Q: What does LAK on r2SCAN geometries give for an O atom (bonded to 1 In, 1 Ga and 1 Zn; 2.58 Å from the defect) at interstitial H (charge -1; as a hydroxyl; nearest metals Ga at 2.3 Å, Zn at 2.4 Å, Zn at 2.5 Å, Zn at 2.6 Å and In at 2.6 Å) in a-InGaZnO4 cooled at a rate of 3 × 10¹² K/s (remark: such values missed their lab check; a learned potential made the glass; it may ionize in a larger cell; metals trap two of the electrons, and in HSE06 such forms are almost never as stable as charge +1)?
A: The electric quadrupole coupling constant C_Q of the O-17 nucleus is 4.80 MHz.

Q: What does HISS give for a missing Si atom near the interface of pseudomorphic Si on Si0.75Ge0.25(001) (z = 7.6 Å into Si0.75Ge0.25, with z = 0 at interface 1, site surrounded by 1 Ge and 3 Si nearest neighbours) (remark: one site in one model; shallow levels aren't counted; a broken-symmetry spin state)?
A: The stable charge state q at EF = EV (Si0.75Ge0.25) is 1 e and the charge state with the lowest formation energy for EF at the CBM of Si0.75Ge0.25 is -1 e.

Task: estimate the harmonic transition-state theory on RPBE//rev-vdW-DF2 result for the reaction Ni(CH2CHCH2)(Cp)* → Ni(CH2CHCH2)* + (Cp)* on Si-terminated NiSi2(111) precovered with 2.6 N(CH3)2 per nm² (1.15 nm² cell) (remark: may be too fast, as any rise to the separated fragments isn't counted).
Answer: common logarithm of the reaction probability per surface collision from the gas phase at 300 °C, layer blocking not included -17.1

Q: What does r2SCAN meta-GGA give for an O atom (bonded to 1 Ga and 3 Zn; 2.78 Å from the defect) at an O vacancy with one H 3.8 Å away (charge -1; as H on metal; the missing O was bonded to 2 Ga and 1 Zn; the metals nearest to the vacant site are Zn at 1.7 Å, Ga at 1.8 Å, Zn at 2.1 Å, Zn at 2.4 Å and Zn at 2.8 Å) in amorphous gallium-zinc oxide (1:2 Ga:Zn) (remark: not checked against measurements; a learned potential made the glass; metals trap two of the electrons, and in HSE06 such forms are almost never as stable as charge +1; without the cell's charged background, about 0.2 eV higher per unit of positive charge; with the core hole its sign may differ)?
A: The ΔEB(O 1s, initial state) with respect to the pristine-film O average is -0.20 eV and the O 1s binding energy shift without final-state effects, relative to the same atom in the absence of the defect is 0.12 eV.

Task: estimate the r2SCAN+rVV10//rev-vdW-DF2 result for SiHI2* → SiI2* + H* on the Si-terminated Mo5Si3(110) surface (remark: not checked against measurements).
Answer: energy change of the surface reaction, each species adsorbed on its own -0.18 eV

Task: estimate the r2SCAN+rVV10 result for initially bare MgO(100) with 2.8 × 10¹⁴ O cm⁻² replaced by S (1.41 nm² slab cell).
Answer: N_broken (back bonds, per cell) 0

Task: estimate the ωB97M-V/SMD//B3LYP-D4 result for the second intermediate in the aqueous cleavage of the Si-H bond of SiF3-H by NH2O⁻ (3 further explicit waters, etchant at 1 mol/L, associative path; at this point: adduct).
Answer: Wiberg bond order (WBO) of the silicon–hydrogen bond to the leaving group 0.75, IAO charge on the central Si atom 1.72 e and intrinsic atomic orbital (IAO) charge of the departing hydrogen -0.32 e

Task: estimate the PBEsol ΔSCF on HSE06 geometries result for a Si atom (bonded to 1 H at 1.46 Å and 3 O at 1.63 to 1.65 Å; bonded to the added H; 2.0 Å into the amorphous SiO2 from the interface) at interstitial H (charge -1; 2.0 Å into the amorphous SiO2 from the interface) in a stack of SiO2/Si0.5Ge0.5(001) stack with the Si0.5Ge0.5 coherently strained to silicon (remark: atoms' shifts narrowly missed their lab check; one small model of the interface; the alloy is an ordered stand-in; the frozen core made Si's shifts 12% too large in test molecules; includes this model's interface dipole).
Answer: Si 2p core-level shift relative to the mean binding energy inside defect-free Si0.5Ge0.5 2.47 eV, initial-state contribution to the Si 2p core-level shift relative to the mean line position inside defect-free Si0.5Ge0.5 0.81 eV and final-state contribution to the Si 2p binding-energy shift relative to the mean line inside defect-free Si0.5Ge0.5 1.66 eV

Q: What does r2SCAN+rVV10 give for 5L MoSe2 with AbA-BcB-CaC-AbA-CaC stacking (stacking written from the bottom layer up, anion sites capitalized)?
A: The fixed lattice constant (a = a_monolayer) is 3.302 Å, the potential step ΔV (upper minus lower vacuum) is -99.3 mV and the vertical electric polarisation P_2D (upwards taken as positive) is -0.879 pC/m.

Q: What does r2SCAN+rVV10 give for polar orthorhombic (Pca21) ZrO2 with Ca on 6.25% of the cation sites and compensating vacancies on 3.12% of the O sites ((111) film at 0% biaxial strain, one quasi-random Zr30Ca2O62 cell, uniform polarization reversal with oxygen crossing the cation planes, through Pbcm) (remark: the polar phase is strongly distorted)?
A: The volume per cation site (TS) is 33.64 Å^3 and the theoretical band-gap energy (at the transition state) is 3.70 eV.

Task: estimate the r2SCAN on HSE06 geometries result for the point defect Ni_Ti in anatase TiO2 (I41/amd) (charge +2, spin 1, about C2 symmetry, nucleus: Ti with 6 O at 1.87 to 2.37 Å, 2.37 Å from the atom with the most spin, mean of 2 alike) (remark: a lower, rearranged state exists).
Answer: Voronoi spin population of the atom -0.009 electrons

Q: What does PBEsol on r2SCAN geometries give for an extra Ta atom in hydrogenated amorphous silicon nitride (SiN:H) with 20% H (charge +4, Fermi level at mid-gap, mean over cells' lowest sites) (remark: not checked against measurements; the glass is a bond-switching model; the guest binds to a flaw of the glass in some cells)?
A: The E_sol vs. bulk Ta is 6.11 eV and the E_sol (ref. free Ta atom) is -2.82 eV.

Q: What does RPBE//rev-vdW-DF2 give for the reaction TiCpCl3* → Ti(cyclo[CCHCHCHCH])Cl3* + H* on Al-terminated γ-TiAl(110) precovered with 5.8 C2H5 per nm² (slab cell with a surface area of 1.37 nm²) (remark: the surface itself rearranges; may include a further rebuilding of the surface; it binds differently on the clean surface)?
A: The coverage-induced shift of the transition-state energy from its clean-surface value, both relative to the gas phase is 3.19 eV.

Q: What does rev-vdW-DF2 give for a Si3H8 adsorbate on Si-terminated TaSi2(10-12) bearing 7.9 Cl atoms nm⁻² (slab cell with a surface area of 1.53 nm²) (remark: the surface itself rearranges; the layer rearranges into a lower form than its reference; an adsorbed state may be short-lived; it may split as it lands; may include a further rebuilding of the surface)?
A: The r_max(Si–H), adsorbate-internal bonds is 1.50 Å and the intramolecular Si–Si bond length of the adsorbed species is 2.35 Å.

Task: estimate the transition-state theory on r2SCAN+rVV10 result for the reaction AsH2C(CH3)3(g) + Cl* → AsHC(CH3)3* + HCl(g) (exchange with a surface group; the molecule's H atom bonds to the surface group's Cl atom, and the rest of the molecule stays on the surface) at a surface In atom on otherwise clean InP(001) with the 2×4 mixed-dimer reconstruction (H on an adjacent P atom, 2.77 nm² surface cell) (remark: not checked against measurements; a higher saddle may lie on the way; the barrier may be largely the molecule's release from another site; the products lie above the transition state).
Answer: base-10 logarithm of the forward reaction rate constant (s⁻¹) from the adsorbed complex at 400 °C -0.6, base-10 logarithm of the forward reaction rate constant (s⁻¹) from the adsorbed complex at 550 °C 1.7 and base-10 logarithm of the forward reaction rate constant (s⁻¹) from the adsorbed complex at 700 °C 3.4

Task: estimate the RPBE//rev-vdW-DF2 result for the CH3CCH/Rh(100) adsorption system (remark: the same calculation in rev-vdW-DF2 missed its lab check on binding energies).
Answer: Gibbs adsorption energy within the harmonic approximation at 200 °C and 10 Pa -1.02 eV, Gibbs adsorption energy within the harmonic approximation at 300 °C and 10 Pa -0.76 eV and Gibbs adsorption energy within the harmonic approximation at 400 °C and 10 Pa -0.49 eV

Q: What does RPBE//r2SCAN+rVV10 give for the reaction SiH3* → SiH2* + H* (decomposition of an adsorbed fragment; the group's H moves to a surface Ga atom that is two bonds from its site, and its Si atom bonds to a surface Sb atom that is bonded to its site) at two bonded surface atoms (Ga-SiH3 and Sb-H) on otherwise clean (110)-oriented GaSb surface (in-plane supercell area 1.58 nm²) (remark: r2SCAN+rVV10 missed its lab check on barriers)?
A: The activation energy is 1.42 eV and the backward reaction barrier is 0.58 eV.

Task: estimate the r2SCAN+rVV10//rev-vdW-DF2 result for the reaction Ru(C2H5)Cp(CO)2* → Ru(C2H5)Cp(CO)* + CO* on Ru(10-15) precovered with 4.1 C2H5 per nm² (slab cell with a surface area of 1.69 nm²) (remark: the same calculation in rev-vdW-DF2 missed its lab check on clean surfaces' barriers).
Answer: activation energy (Ea) relative to the adsorbed reactant state 0.22 eV

Q: What does r2SCAN+rVV10 on rev-vdW-DF2 geometries give for an ordered monolayer of the amine C8H19N (R-NH2 → RNH2*, R = octyl) on bare AlN(10-10) surface (surface density 2.59 molecules per nm², 2 in each cell) (remark: not checked against measurements; protons moved, so the layer isn't quite the equation's product)?
A: The reaction energy per molecule relative to the uncoated surface and gas-phase molecules (negative = favorable) is -3.23 eV.

Q: What does r2SCAN meta-GGA give for an O atom (bonded to 2 In and 2 Zn; 2.79 Å from the defect) at an O vacancy with two H 4.3 Å away (charge 0; as two H on metals; the missing O was bonded to 4 In; the metals nearest to the vacant site are In at 2.2 Å, In at 2.7 Å, In at 2.7 Å, In at 2.9 Å and Zn at 3.0 Å) in amorphous indium-zinc oxide (1:2 In:Zn) (remark: such values missed their lab check; a learned potential made the glass; includes a lasting rearrangement of the glass)?
A: The electric quadrupole coupling constant C_Q of the O-17 nucleus is -1.68 MHz and the electric-field-gradient (EFG) asymmetry η is 0.45.

Q: What does PBEsol at r2SCAN's lattice give for O on F's site next to O on F's site in CaF2 (Fm-3m) (charge +2, Cs but nearly C2v symmetry, local vibrational mode: the only one, mainly a stretch of O-O)?
A: The wave number within the harmonic approximation is 1461 1/cm.

Q: What does DD-r2SCAN give for the point defect N_O in bixbyite In2O3 (μ_tot(q = +5) = 0 μB, μ_tot(q = +4) = 1 μB) (remark: it has rearranged away from the named sites; an unsure charge correction; the same atoms are lower as another defect; from an extrapolated curve; such barriers missed their lab check, and real ones can be far lower)?
A: The classical electron capture barrier at charge +5 from the configuration coordinate diagram is 0.41 eV.

Q: What does rev-vdW-DF2 give for the reaction Hf(CH3O)(MeCp)2(NH2)* + H* → Hf(MeCp)2(NH2)* + CH3OH* on Hf/N-terminated HfN(100) (remark: this method missed its lab check; the barrier may be too low, as DFT didn't follow the whole path; the barrier may be far too high, as the path may not begin at the reactant's lowest pose)?
A: The activation energy relative to the separately adsorbed reactants is 3.12 eV.

Q: What does r2SCAN+rVV10 on rescaled rev-vdW-DF2 geometries give for As-substituted ZrSi2(021) (Si-terminated, one Si → As, site depth 5.6 Å) (c < a < b setting) (remark: the same calculation in rev-vdW-DF2 missed its lab check on pure metals)?
A: The As-on-Si defect formation energy E_f (chemical potentials: gas-phase AsH3 − 3/2 H2 for As, elemental solid for Si) is -0.62 eV.